At the transition-state theory on ωB97M-V//r²SCAN+rVV10 level, the reaction [C11H19O2]* + Hf(NMe2)4 → NMe2* + [C11H19O2]Hf(NMe2)3 (Hf(NMe2)4 = tetrakis(dimethylamido)hafnium) at a full inhibitor layer of 2,2,6,6-tetramethyl-3,5-heptanedione (enol) (bound by Hthd + OH* → C11H19O2* + H2O; 1.4 per nm²) on a-SiO2 slab with 4.1 surface OH per nm² (lateral cell area 1.45 nm², under 10 Pa of gas) (remark: not checked against measurements; a higher saddle may lie on the way; one patch of a glass that a learned potential made; the reference layer relaxed to a lower form; the slab has a lower form; with estimated vibrations) shows a log10 of net reaction events per site per second at 150 °C, disregarding competing reactions of -32.1, a log10 of net reaction events per site per second at 250 °C, disregarding competing reactions of -27.0 and a log10 of net reaction events per site per second at 350 °C, disregarding competing reactions of -23.5.